Computed values

## InAlSb<sub>2</sub> in R3m, (0001) plane strained biaxially by +1%
rev-vdW-DF2 results
frequency of the lowest Γ-point optical mode (negative values denote imaginary frequencies): 39.35 cm⁻¹

## CoPt<sub>7</sub> in Fm-3m
SevenNet-0 (machine-learned potential) results
frequency of the lowest Γ-point optical mode (negative values denote imaginary frequencies): 42.43 cm⁻¹

## hexagonal lanthanum oxysulfide
r2SCAN results
frequency of the lowest Γ-point optical mode (negative values denote imaginary frequencies): 103.2 cm⁻¹

## La<sub>4</sub>O<sub>3</sub> in I4/mmm
MACE-MPA-0 (machine-learned potential) results
frequency of the lowest Γ-point optical mode (negative values denote imaginary frequencies): 89.17 cm⁻¹

## Ca2MgRu2 in Immm
r2SCAN results
frequency of the lowest Γ-point optical mode (negative values denote imaginary frequencies): 88.87 cm⁻¹

## Zr<sub>6</sub>AgAu in Pm-3
PET-MAD-S 1.6 (machine-learned potential) results
frequency of the lowest Γ-point optical mode (negative values denote imaginary frequencies): 82.22 cm⁻¹

## Hf<sub>2</sub>ZrSiSe<sub>8</sub> in P-42m
PBEsol results
frequency of the lowest Γ-point optical mode (negative values denote imaginary frequencies): 36.17 cm⁻¹
threshold energy for strong absorption (10 per micrometer): 0.747 eV
589 nm reflectivity: 40.54 %
refractive index n (λ = 589 nm): 3.856
extinction coefficient k at 589 nm: 1.536
refractive index n (λ = 193 nm): 1.459

## AuCuBi<sub>2</sub>O<sub>2</sub>Se<sub>2</sub> in P-4m2
MACE-MPA-0 (machine-learned potential) results
frequency of the lowest Γ-point optical mode (negative values denote imaginary frequencies): -44.09 cm⁻¹

## Ga<sub>4</sub>N<sub>2</sub>AsSb in Pmm2
PET-OMAD-S (machine-learned potential) results
frequency of the lowest Γ-point optical mode (negative values denote imaginary frequencies): -50.93 cm⁻¹

## Mg2Cd3ZnS6 in P2/m
SevenNet-0 (machine-learned potential) results
frequency of the lowest Γ-point optical mode (negative values denote imaginary frequencies): -80.05 cm⁻¹

## Na2AgPS4 in I-4
PET-MAD-S 1.6 (machine-learned potential) results
frequency of the lowest Γ-point optical mode (negative values denote imaginary frequencies): 41.11 cm⁻¹

## W<sub>2</sub>Mn<sub>4</sub>GeSi in P4/mmm
PBEsol results
frequency of the lowest Γ-point optical mode (negative values denote imaginary frequencies): 117.7 cm⁻¹

## B2 RuGa in Pm-3m, (001) plane strained biaxially by +0.75%
optB88-vdW results
frequency of the lowest Γ-point optical mode (negative values denote imaginary frequencies): 205.4 cm⁻¹

## cesium iodate in R3m, (0001) plane strained biaxially by -2.4%
PET-OMat-S (machine-learned potential) results
frequency of the lowest Γ-point optical mode (negative values denote imaginary frequencies): 64.47 cm⁻¹

## Hf<sub>2</sub>SnO in Cc
MACE-MPA-0 (machine-learned potential) results
frequency of the lowest Γ-point optical mode (negative values denote imaginary frequencies): 36.94 cm⁻¹

## Cu<sub>6</sub>MgGe in P4/mmm
PBEsol results
frequency of the lowest Γ-point optical mode (negative values denote imaginary frequencies): 117.5 cm⁻¹

## Gd<sub>2</sub>Ag<sub>2</sub>In in P4/mbm
HSEsol results
frequency of the lowest Γ-point optical mode (negative values denote imaginary frequencies): 53.93 cm⁻¹

## wurtzite CdS in P63mc
PBEsol results
frequency of the lowest Γ-point optical mode (negative values denote imaginary frequencies): 44.11 cm⁻¹

## K<sub>2</sub>NaUI<sub>6</sub> in Fm-3m
PBEsol results
frequency of the lowest Γ-point optical mode (negative values denote imaginary frequencies): -45.55 cm⁻¹

## F1 In1 O3 Se1 in P-1, no. 2
SevenNet-l3i5+D3(BJ) (machine-learned potential) results
frequency of the lowest Γ-point optical mode (negative values denote imaginary frequencies): 61.27 cm⁻¹

## InFeGaF<sub>6</sub> in C2
PBEsol results
frequency of the lowest Γ-point optical mode (negative values denote imaginary frequencies): -51.90 cm⁻¹

## Ca<sub>2</sub>Sc<sub>3</sub>Se<sub>6</sub> in C2/m
PBEsol results
frequency of the lowest Γ-point optical mode (negative values denote imaginary frequencies): 99.06 cm⁻¹

## Mg<sub>4</sub>RhAu in Cmmm
PET-OMat-S (machine-learned potential) results
frequency of the lowest Γ-point optical mode (negative values denote imaginary frequencies): 64.43 cm⁻¹

## Cd<sub>2</sub>ZnC<sub>10</sub>N<sub>4</sub>O<sub>8</sub>H<sub>14</sub>Cl<sub>4</sub> in P-1
PBEsol results
frequency of the lowest Γ-point optical mode (negative values denote imaginary frequencies): 44.62 cm⁻¹

## Hf3Cr5 in Cmmm
PET-OMat-S (machine-learned potential) results
frequency of the lowest Γ-point optical mode (negative values denote imaginary frequencies): 89.20 cm⁻¹

## LaMnSiN in P4/nmm
PET-OMat-S (machine-learned potential) results
frequency of the lowest Γ-point optical mode (negative values denote imaginary frequencies): 98.70 cm⁻¹

## C<sub>4</sub>H<sub>3</sub>BrN<sub>2</sub> in P2<sub>1</sub>/c
r2SCAN+D3(BJ) results
frequency of the lowest Γ-point optical mode (negative values denote imaginary frequencies): 24.80 cm⁻¹

## W<sub>2</sub>RhAl<sub>3</sub> in R-3m
SevenNet-0 (machine-learned potential) results
frequency of the lowest Γ-point optical mode (negative values denote imaginary frequencies): 82.63 cm⁻¹

## Si in C2/m, +2.4% biaxial strain in the (010) plane
PET-MAD-S 1.6 (machine-learned potential) results
frequency of the lowest Γ-point optical mode (negative values denote imaginary frequencies): 128.7 cm⁻¹

## YZrGe in I4/mmm
PET-MAD-S 1.6 (machine-learned potential) results
frequency of the lowest Γ-point optical mode (negative values denote imaginary frequencies): 110.4 cm⁻¹

## SrPb<sub>3</sub>Po<sub>4</sub> in Pm-3m
PET-MAD-S 1.6 (machine-learned potential) results
frequency of the lowest Γ-point optical mode (negative values denote imaginary frequencies): -32.60 cm⁻¹

## Ba2 Hg1 N1 Ru1 in P4/mmm, no. 123
HSE06 results
frequency of the lowest Γ-point optical mode (negative values denote imaginary frequencies): 21.39 cm⁻¹